First-principles data

## low-density non-crystalline InGaZnO4 (mass density 4.75 g/cm³), In atom (bonded to 5 O at 2.12 to 2.31 Å), defect-free, quenched sample 4
HSE06 on r2SCAN geometries results
remark: such values missed their lab check, which had only other elements; a learned potential made the glass
indium-115 quadrupolar coupling C_Q: -183 MHz